Computed values

[LDA on r²SCAN+rVV10 geometries] short-circuited TiN(111)/Hf₀.₅Zr₀.₅O₂(001)/TiN(111) capacitor with a polar Pca2_1 film and N-terminated electrodes, 8 cation planes thick, ordered alloy, rock-salt TiN strained to fit the film, abrupt single-domain model, polarization counted from cubic fluorite, with 1/2 O added for each outermost cation at its top interface, polarized away from the top interface (remark: not checked against measurements; an electrode reconstructed; an electrode reconstructed in the reference capacitor; includes any change in the interface's reconstruction): excess-oxygen formation energy at the initially stoichiometric interface (uncorrected, chemical potential set by O₂ at 0 K) = -3.47 eV per O added
[PBEsol on r²SCAN+rVV10 geometries] Mo/o-ZrO₂/Mo stack in short circuit ((001)-oriented Pca2_1 film, (110)-oriented metal), 8 cation planes thick, bcc Mo strained to fit the film, abrupt single-domain model, polarization counted from cubic fluorite, with 1/2 O added for each outermost cation at its top interface, polarized away from the top interface (remark: not checked against measurements; includes any change in the interface's reconstruction): excess-oxygen formation energy at the initially stoichiometric interface (uncorrected, chemical potential set by O₂ at 0 K) = -3.95 eV per O added
[LDA on r²SCAN+rVV10 geometries] Ru/o-ZrO₂/Ru stack in short circuit ((111)-oriented Pca2_1 film, (0001)-oriented metal), 6 cation planes thick, hcp Ru strained to fit the film, abrupt single-domain model, polarization counted from cubic fluorite, with 1/2 O added for each outermost cation at its top interface, polarized away from the top interface (remark: not checked against measurements; includes any change in the interface's reconstruction): excess-oxygen formation energy at the initially stoichiometric interface (uncorrected, chemical potential set by O₂ at 0 K) = -2.71 eV per O added
[spin-polarized r²SCAN+rVV10 on geometries relaxed without spin] short-circuited RuO₂(100)/Hf₀.₅Zr₀.₅O₂(001)/RuO₂(100) capacitor with a polar Pca2_1 film and O-terminated electrodes, 8 cation planes thick, ordered alloy, rutile RuO2 strained to fit the film, abrupt single-domain model, polarization counted from cubic fluorite, with 1/2 O added for each outermost cation at its top interface, polarized toward the top interface (remark: not checked against measurements; the reference film became distorted at an interface; includes any change in the interface's reconstruction): excess-oxygen formation energy at the initially stoichiometric interface (uncorrected, chemical potential set by O₂ at 0 K) = -0.53 eV per O added